First-principles data

r2SCAN+U gives Mg2Ni2RhO6 (space group C2/m) an unsigned quadrupole coupling constant (QCC) of Ni of 19.5 MHz, a position of the highest-frequency peak in the nickel NQR spectrum of 9.76 MHz, an EFG tensor eigenvalue Vzz for Rh of -8.66 ×10²¹ V/m² and a rhodium electric field gradient (EFG) asymmetry parameter of 0.38.
r2SCAN+U+rVV10 gives Cr3H9S2O15 (space group P1) a per-atom electron population of the occupied Cr(3d) states of 4.0, a chromium 3d band centre (filled states only, valence band top at zero) of -2.20 eV, a per-atom electron population of the occupied H(1s) states of 0.3, a hydrogen 1s band centre (filled states only, valence band top at zero) of -7.47 eV, a per-atom electron population of the occupied S(3p) states of 1.2 and a sulfur 3p band centre (filled states only, valence band top at zero) of -7.46 eV.
r²SCAN gives Sr2TiO4 (space group P21/c) an elastic tensor component C44 of 37.6 GPa, an elastic tensor component C55 of 31.2 GPa, an elastic tensor component C66 of 36.6 GPa, an elastic tensor component C15 of -3.0 GPa, an elastic tensor component C25 of -0.5 GPa and an elastic tensor component C35 of 12.1 GPa.
r²SCAN gives Ca2ScVO6 (space group P21/c) a band gap pressure coefficient of 7.3 meV/GPa, a calculated volume deformation potential of the band gap aV of -1.27 eV, a calculated dE_g^dir/d ln V of -1.27 eV and a bulk modulus of 175 GPa.
r2SCAN+U gives AgCoPdO4 (space group Imma) an avg. Bader charge (Ag) of 0.77 e, an avg. Bader charge (Co) of 1.50 e, an avg. Bader charge (Pd) of 1.39 e and an avg. Bader charge (O) of -0.92 e.
r2SCAN+U gives Cs3NaPu2I9 (space group C2/m) a closest Na–I contact distance of 3.08 Å, a closest Pu–I contact distance of 3.10 Å and a closest Cs–I contact distance of 4.12 Å.
r²SCAN gives Sr2TiPt4Ge3 (space group P-4m2) an elastic tensor component C11 of 165 GPa, an elastic tensor component C12 of 60.6 GPa, an elastic tensor component C13 of 107 GPa, an elastic tensor component C33 of 164 GPa, an elastic tensor component C44 of 47.0 GPa and an elastic tensor component C66 of 14.2 GPa.
r²SCAN gives RbEuPO4 (space group Pnma) an unsigned quadrupole coupling constant (QCC) of Eu of 262 MHz, a position of the highest-frequency peak in the europium NQR spectrum of 74.5 MHz, an EFG tensor eigenvalue Vzz for P of -0.46 ×10²¹ V/m² and a phosphorus electric field gradient (EFG) asymmetry parameter of 0.32.
r²SCAN gives Cu6AuGe (space group P-6m2) a per-atom electron population of the occupied Cu(3d) states of 9.8, an EF-referenced center of mass of the occupied Cu 3d partial DOS of -3.11 eV, a per-atom electron population of the occupied Au(5d) states of 9.7, an EF-referenced center of mass of the occupied Au 5d partial DOS of -5.28 eV, a per-atom electron population of the occupied Ge(4s) states of 1.6 and an EF-referenced center of mass of the occupied Ge 4s partial DOS of -8.97 eV.
r²SCAN gives Nb3Mo3AlSn (space group R3) a density of states at the Fermi level with spin-orbit coupling of 0.48 per eV per atom.
r²SCAN predicts that WCuAl2 (space group Cmmm) has a W 5d PDOS at EF (states/eV/W atom) of 0.84, a Cu 3d PDOS at EF (states/eV/Cu atom) of 0.059 and an Al 3p PDOS at EF (states/eV/Al atom) of 0.16.
r²SCAN gives Sc5PtIn4 (space group P4/mmm) a real permittivity ε′ at 633 nm of 2.8 and an imaginary part of the dielectric function at 633 nm of 15.